Computed values

At the rev-vdW-DF2 level, a bilayer of GaSe-type GaInSe2 (Se-Ga-In-Se from the bottom) on SnSe2 in AbC BccB stacking (anion positions in capital letters, lowest plane first, strained to remove the lattice mismatch) (remark: not checked against measurements; sensitive to the choice of valence shells) shows an energy relative to AbC AbbA stacking of 10.38 meV per unit cell and an interlayer spacing between the facing atomic planes of 3.092 Å.